DFT results

Within DFT (PBEsol), As$_{3}$Be$_{4}$Cs [P4/mmm, No. 123] is found to have an electron effective mass of 0.35 electron masses.